A neutral In-site vacancy (site 2 of 2) in AlIn2P3 (space group #156) (relative to the pure elements, supercell of 24 atoms) was studied in GGA-PBEsol (remark: doubtful), where its formation energy equals 3.99 eV.

Within GFN1-xTB (tight binding), a neutral S-site vacancy (site 6 of 8) in Mo2PtS8Ti (space group #156) (36-atom supercell) (remark: doubtful: it relaxed to a cell whose proportions differ from the given one's by over 8%) is found to have a density of states within about 0.4 eV of the Fermi level of 0.579 states/eV per atom.